Calculated properties

hexagonal Ho<sub>3</sub>CuGeS<sub>7</sub> (P6<sub>3</sub>, hexagonal), at 300 K / DFT-r2SCAN / upper cut-off frequency enclosing 50% of the integrated spectral thermal conductivity κ(ω) 37 cm^-1 / upper cut-off frequency enclosing 90% of the integrated spectral thermal conductivity κ(ω) 73 cm^-1